As5P3 (P1, no. 1), P1 site ordering, fraction of unlike pairs = 58% by LDA (remark: doubtful: it includes the strain energy of another functional's geometry) → energy relative to the P1 order with 75% unlike pairs -8.834 meV/atom